First-principles data

RPBE//r2SCAN+rVV10 gives a neutral P atom on Si's site in H-covered Si(001)-2×1, strained by +3.0% in its plane (2.51 nm² cell) (remark: r2SCAN+rVV10 missed its lab check) a segregation energy from the ninth atomic layer to the sixth atomic layer (negative if favourable) of -0.03 eV and a segregation energy from the ninth atomic layer to the top atomic layer, with that site's H gone to the gas as ½ H2 (negative if favourable) of -0.73 eV.

r2SCAN+rVV10 predicts that a neutral Ge atom on Si's site in Br-covered Si(001)-2×1 (slab model with a 2.36 nm² lateral cell) (remark: this method missed its lab check) has a segregation energy from the ninth atomic layer to the sixth atomic layer (negative if favourable) of 0.00 eV.